{"formula": "tetragonal Co4Ga2MgW", "sg": "P4/mmm, No. 123", "xc": "MACE-MPA-0 (machine-learned potential)", "minimum optical phonon frequency ω_min at the Γ point (imaginary modes negative) [cm-1]": 77.35}
{"formula": "tetragonal Al3PdSr", "sg": "I4mm, No. 107", "xc": "PBEsol", "minimum optical phonon frequency ω_min at the Γ point (imaginary modes negative) [cm-1]": 103.0}
{"formula": "tetragonal Au2In3Pt", "sg": "P4/mmm, No. 123", "xc": "PET-OMAD-S (machine-learned potential)", "minimum optical phonon frequency ω_min at the Γ point (imaginary modes negative) [cm-1]": 33.88}
{"formula": "cubic CCo3Ga", "sg": "Pm-3m, No. 221", "xc": "HSE06", "minimum optical phonon frequency ω_min at the Γ point (imaginary modes negative) [cm-1]": 164.9}
{"formula": "tetragonal Ir8Mo", "sg": "I4/mmm, No. 139", "xc": "GFN1-xTB (tight binding)", "minimum optical phonon frequency ω_min at the Γ point (imaginary modes negative) [cm-1]": 23.66}
{"formula": "tetragonal ordered ZnSe0.2Te0.8", "sg": "I-4, No. 82", "xc": "PBEsol", "minimum optical phonon frequency ω_min at the Γ point (imaginary modes negative) [cm-1]": 63.51}
{"formula": "hexagonal KSe2Ta", "sg": "P6_3/mmc, No. 194", "xc": "LDA", "minimum optical phonon frequency ω_min at the Γ point (imaginary modes negative) [cm-1]": 36.09}
{"formula": "tetragonal Pd6SbTa", "sg": "P4/mmm, No. 123", "xc": "MACE-MPA-0 (machine-learned potential)", "minimum optical phonon frequency ω_min at the Γ point (imaginary modes negative) [cm-1]": 61.59}